compound & symmetry & theory & result \\
\hline
MgRu5Al6 & Immm & r2SCAN & mean Bader basin volume (Mg) 5.2 Å³; mean Bader basin volume (Ru) 24.4 Å³; mean Bader basin volume (Al) 6.2 Å³ \\
La2Ag2Sn & Immm & r2SCAN & mean Bader basin volume (La) 25.2 Å³; mean Bader basin volume (Ag) 25.5 Å³; mean Bader basin volume (Sn) 32.5 Å³ \\
WMoS4 & P-6m2 & r²SCAN+rVV10 & mean Bader basin volume (W) 12.7 Å³; mean Bader basin volume (Mo) 12.4 Å³; mean Bader basin volume (S) 20.9 Å³ \\
C8H8O2S2 & P-1 & r²SCAN+rVV10 & mean Bader basin volume (C) 9.5 Å³; mean Bader basin volume (H) 5.6 Å³; mean Bader basin volume (O) 17.1 Å³; mean Bader basin volume (S) 22.7 Å³ \\
iron oxyfluoride & Pnma & r²SCAN+U & mean Bader basin volume (Fe) 7.8 Å³; mean Bader basin volume (O) 14.3 Å³; mean Bader basin volume (F) 14.0 Å³ \\
Sc4BiSb3 & I4/mmm & r²SCAN+rVV10 & mean Bader basin volume (Sc) 12.3 Å³; mean Bader basin volume (Bi) 39.1 Å³; mean Bader basin volume (Sb) 38.7 Å³ \\
ZrFe2Al5 & Cmme & r2SCAN & mean Bader basin volume (Zr) 16.4 Å³; mean Bader basin volume (Fe) 18.8 Å³; mean Bader basin volume (Al) 13.1 Å³ \\
Ba2Ag3Ga & Imm2 & r2SCAN & mean Bader basin volume (Ba) 29.3 Å³; mean Bader basin volume (Ag) 30.3 Å³; mean Bader basin volume (Ga) 28.6 Å³ \\
RbBa(NH2)3 & C2/c & r2SCAN & mean Bader basin volume (Rb) 28.7 Å³; mean Bader basin volume (Ba) 26.9 Å³; mean Bader basin volume (N) 20.7 Å³; mean Bader basin volume (H) 5.5 Å³ \\
IrAgZn2 & P4/mmm & r2SCAN & mean Bader basin volume (Ir) 19.5 Å³; mean Bader basin volume (Ag) 15.8 Å³; mean Bader basin volume (Zn) 10.9 Å³ \\
C17H18N2O2 & P-1 & r²SCAN+rVV10 & mean Bader basin volume (C) 9.9 Å³; mean Bader basin volume (H) 6.5 Å³; mean Bader basin volume (O) 15.8 Å³; mean Bader basin volume (N) 12.8 Å³ \\
Na4Cr3VSe8 & R-3m & r2SCAN & mean Bader basin volume (Na) 9.4 Å³; mean Bader basin volume (Cr) 10.9 Å³; mean Bader basin volume (V) 10.9 Å³; mean Bader basin volume (Se) 31.5 Å³ \\
MnNiAl12 & Amm2 & r2SCAN & mean Bader basin volume (Mn) 27.6 Å³; mean Bader basin volume (Ni) 27.1 Å³; mean Bader basin volume (Al) 12.9 Å³ \\
Ca2Pd3SnGe4 & P-4m2 & r2SCAN & mean Bader basin volume (Ca) 14.1 Å³; mean Bader basin volume (Pd) 22.0 Å³; mean Bader basin volume (Sn) 22.1 Å³; mean Bader basin volume (Ge) 20.2 Å³ \\
Sc3Mg2Pd4 & P-3m1 & r2SCAN & mean Bader basin volume (Sc) 11.9 Å³; mean Bader basin volume (Mg) 6.2 Å³; mean Bader basin volume (Pd) 27.9 Å³ \\
wallisite TlPbCuAs2S5 & - & r2SCAN & mean Bader basin volume (Tl) 31.6 Å³; mean Bader basin volume (Pb) 24.3 Å³; mean Bader basin volume (Cu) 14.9 Å³; mean Bader basin volume (As) 19.4 Å³; mean Bader basin volume (S) 26.4 Å³ \\
Na5U2Cl12 & P-1 & r²SCAN+U & mean Bader basin volume (Na) 9.5 Å³; mean Bader basin volume (U) 19.6 Å³; mean Bader basin volume (Cl) 32.1 Å³ \\
KPu2Cl6 & P-31m & r²SCAN+U & mean Bader basin volume (K) 22.8 Å³; mean Bader basin volume (Pu) 22.4 Å³; mean Bader basin volume (Cl) 37.4 Å³ \\
In2GeSe & I-42d & r²SCAN+rVV10 & mean Bader basin volume (In) 25.4 Å³; mean Bader basin volume (Ge) 30.4 Å³; mean Bader basin volume (Se) 35.4 Å³ \\
FeRu2Ir6 & C2/m & r2SCAN & mean Bader basin volume (Fe) 9.5 Å³; mean Bader basin volume (Ru) 13.0 Å³; mean Bader basin volume (Ir) 14.9 Å³ \\
YbZn2P2 & P-3m1 & r2SCAN & mean Bader basin volume (Yb) 15.7 Å³; mean Bader basin volume (Zn) 13.6 Å³; mean Bader basin volume (P) 24.6 Å³ \\
ScWIr6 & P4/mmm & r2SCAN & mean Bader basin volume (Sc) 8.7 Å³; mean Bader basin volume (W) 11.9 Å³; mean Bader basin volume (Ir) 16.2 Å³ \\
SrMgBiF & P4/nmm & r²SCAN+rVV10 & mean Bader basin volume (Sr) 18.9 Å³; mean Bader basin volume (Mg) 7.5 Å³; mean Bader basin volume (Bi) 54.6 Å³; mean Bader basin volume (F) 14.9 Å³ \\
AgGaAl5 & P4/mmm & r2SCAN & mean Bader basin volume (Ag) 27.3 Å³; mean Bader basin volume (Ga) 20.1 Å³; mean Bader basin volume (Al) 15.0 Å³ \\